First-principles data

| crystal | case | functional | remark | initial-state ΔBE(In 1s) vs. the In mean in the defect-free film [eV] | In 1s BE shift (initial state only, same atom, defective minus pristine) [eV] |
|---|---|---|---|---|---|
| amorphous InGaZnO4 | In atom (bonded to 6 O; to 5 O without the defect; 3.73 Å from the defect) at interstitial H (charge +1; as a hydroxyl; nearest metals Ga at 2.4 Å, Zn at 2.4 Å, Zn at 2.5 Å, Zn at 2.8 Å and Ga at 2.9 Å) | DFT-r2SCAN | not checked against measurements; a learned potential made the glass; without the cell's charged background, about 0.2 eV higher per unit of positive charge; with the core hole its sign may differ | -0.12 | 0.22 |
| amorphous In-Ga-Zn oxide (In:Ga:Zn = 10:1:1) | In atom (with a share of the trapped electrons; neighbours O at 2.07, 2.16, 2.25 and 2.55 Å; nearest metal Ga at 2.57 Å; 5.26 Å from the defect) at interstitial H (charge -1; as a hydroxyl; nearest metals In at 2.6 Å, Ga at 2.7 Å, In at 2.7 Å, In at 3.1 Å and Zn at 3.2 Å) | DFT-r2SCAN | not checked against measurements; a learned potential made the glass; metals trap two of the electrons, and in HSE06 such forms are almost never as stable as charge +1; includes a lasting rearrangement of the glass; without the cell's charged background, about 0.2 eV higher per unit of positive charge; with the core hole its sign may differ | 0.27 | 0.17 |
| amorphous In-Zn oxide (In:Zn = 1:3) | In atom (bonded to 5 O; 4.00 Å from the defect) at an O vacancy holding one H (charge +1; as H on metal; the missing O was bonded to 1 In and 3 Zn; nearest metals Zn at 1.9 Å, Zn at 2.0 Å, In at 2.3 Å, Zn at 2.4 Å and Zn at 3.1 Å) | DFT-r2SCAN | not checked against measurements; a learned potential made the glass; without the cell's charged background, about 0.2 eV higher per unit of positive charge; with the core hole its sign may differ | 0.04 | 0.10 |
| amorphous mixed oxide of indium, gallium and zinc in the atomic proportions 3:1:1 | In atom (with a share of the trapped electrons; neighbours O at 2.06, 2.07, 2.18 and 2.18 Å; nearest metal In at 2.72 Å; 2.48 Å from the defect) at interstitial H (charge -1; as a hydroxyl; nearest metals Ga at 2.3 Å, In at 2.5 Å, In at 2.5 Å, In at 2.8 Å and Ga at 2.9 Å) | DFT-r2SCAN | not checked against measurements; a learned potential made the glass; it may ionize in a larger cell; metals trap two of the electrons, and in HSE06 such forms are almost never as stable as charge +1; includes a lasting rearrangement of the glass; without the cell's charged background, about 0.2 eV higher per unit of positive charge; with the core hole its sign may differ | -0.07 | -0.17 |
| a-InZnO (In:Zn = 1:1) | In atom (bonded to 5 O; to 6 O without the defect; 2.51 Å from the defect) at an O vacancy (charge 0; the missing O was bonded to 3 In and 1 Zn; nearest metals Zn at 1.8 Å, In at 2.0 Å, In at 2.5 Å, In at 2.7 Å and Zn at 2.8 Å) | DFT-r2SCAN | not checked against measurements; a learned potential made the glass; with the core hole its sign may differ | 0.01 | 0.22 |
| amorphous mixed oxide of indium, gallium and zinc in the atomic proportions 5:1:6 | In atom (bonded to 5 O; to 6 O without the defect; 2.13 Å from the defect) at an O vacancy (charge 0; the missing O was bonded to 4 In; nearest metals In at 1.5 Å, In at 2.1 Å, In at 2.2 Å, In at 2.6 Å and Zn at 3.7 Å) | DFT-r2SCAN | not checked against measurements; a learned potential made the glass; with the core hole its sign may differ | 0.60 | 0.44 |
| amorphous In-Ga-Zn oxide (In:Ga:Zn = 2:1:1) | In atom (bonded to 5 O; 3.78 Å from the defect) at an O vacancy holding one H (charge -1; as H on metal; the missing O was bonded to 1 Ga and 2 Zn; nearest metals Zn at 1.6 Å, Ga at 1.6 Å, Zn at 2.2 Å, Zn at 2.6 Å and In at 3.3 Å) | DFT-r2SCAN | not checked against measurements; a learned potential made the glass; the structure isn't a minimum in HSE06; it may ionize in a larger cell; metals trap two of the electrons, and in HSE06 such forms are almost never as stable as charge +1; without the cell's charged background, about 0.2 eV higher per unit of positive charge; with the core hole its sign may differ | 0.10 | 0.14 |
| a-InZnO (In:Zn = 1:5) | In atom (with a share of the trapped electrons; neighbours O at 2.19, 2.20, 2.23 and 2.28 Å; nearest metal Zn at 2.91 Å; 1.93 Å from the defect) at an O vacancy (charge 0; the missing O was bonded to 3 In; nearest metals In at 1.8 Å, In at 1.9 Å, In at 2.3 Å, Zn at 3.1 Å and Zn at 3.2 Å) | DFT-r2SCAN | not checked against measurements; a learned potential made the glass; with the core hole its sign may differ | 0.65 | 0.51 |
| a-InGaO (In:Ga = 3:1) | In atom (with a share of the trapped electrons; neighbours O at 2.13, 2.21, 2.27 and 2.27 Å; nearest metal In at 2.72 Å; 5.64 Å from the defect) at interstitial H (charge -1; as a hydroxyl; nearest metals In at 2.6 Å, In at 2.6 Å, In at 2.6 Å, In at 2.8 Å and In at 3.1 Å) | DFT-r2SCAN | not checked against measurements; a learned potential made the glass; it may ionize in a larger cell; metals trap two of the electrons, and in HSE06 such forms are almost never as stable as charge +1; includes a lasting rearrangement of the glass; without the cell's charged background, about 0.2 eV higher per unit of positive charge; with the core hole its sign may differ | 0.03 | 0.06 |
| amorphous In-Ga-Zn oxide (In:Ga:Zn = 2:2:1) | In atom (bonded to 6 O; 3.83 Å from the defect) at interstitial H (charge +1; as a hydroxyl; nearest metals Ga at 2.4 Å, In at 2.5 Å, Ga at 2.5 Å, Zn at 2.6 Å and Ga at 2.9 Å) | DFT-r2SCAN | not checked against measurements; a learned potential made the glass; without the cell's charged background, about 0.2 eV higher per unit of positive charge; with the core hole its sign may differ | 0.07 | 0.25 |
| amorphous mixed oxide of indium, gallium and zinc in the atomic proportions 1:1:4 | In atom (bonded to 5 O; to 6 O without the defect; 2.29 Å from the defect) at an O vacancy (charge 0; the missing O was bonded to 1 In and 3 Zn; nearest metals Zn at 1.5 Å, Zn at 1.7 Å, Zn at 1.8 Å, In at 2.3 Å and Zn at 3.3 Å) | DFT-r2SCAN | not checked against measurements; a learned potential made the glass; with the core hole its sign may differ | 0.26 | 0.45 |
| amorphous In-Ga oxide (In:Ga = 1:1) | In atom (bonded to 6 O; 3.60 Å from the defect) at an O vacancy (charge 0; the missing O was bonded to 1 In and 2 Ga; nearest metals Ga at 1.6 Å, In at 1.6 Å, Ga at 2.7 Å, Ga at 3.0 Å and In at 3.2 Å) | DFT-r2SCAN | not checked against measurements; a learned potential made the glass; with the core hole its sign may differ | -0.44 | -0.21 |